Calculated properties

CuNbS2 in P63/mmc by r²SCAN → bulk modulus 110 GPa
ordered Hf₀.₅Zr₂.₅Si₂ in P4/m by r²SCAN → bulk modulus 140 GPa
Rb₂Ge₄O₇ in P3̄m1 by r²SCAN → bulk modulus 55 GPa
CrAu4 in I4/m by r²SCAN → bulk modulus 144 GPa
VPt₅ in Cmmm by r²SCAN → bulk modulus 256 GPa
Ba₂Ir₂GeSi in P4mm by r2SCAN+rVV10 → bulk modulus 36 GPa
Ta₂BS in P6₃/mmc by r²SCAN → bulk modulus 201 GPa
Pd₅ZnS in P4/mmm by r²SCAN → bulk modulus 163 GPa
LaPd₄Sb in Cmmm by r²SCAN → bulk modulus 128 GPa
Y₃Ni₂PdIn₃ in P6̄2m by r²SCAN → bulk modulus 94 GPa
BiSc₃(BO₃)₄ in R32 by r²SCAN → bulk modulus 162 GPa
CuMg₂(AsO₄)₂ in P1̄ by r²SCAN → bulk modulus 80 GPa
La₈Ag₂Al in C2/m by r²SCAN → bulk modulus 35 GPa
HfNi₂B₄ in Immm by r²SCAN → bulk modulus 250 GPa
Sc2Mg2PdPt2Zn in P-4m2 by r²SCAN → bulk modulus 115 GPa
Mg₂Ni₂In₃ in C2/m by r²SCAN → bulk modulus 79 GPa